DFT results

formula & space group & case & theory & substitution energy [eV] \\
\hline
YAlO3 & Pnma & Sn substituting for Y, 1 in 8 & hybrid DFT (HSE06) & 7.69 \\
NbRu2Al & Fm-3m & Pb substituting for Nb, 1 in 8 & r2SCAN+SOC & 3.10 \\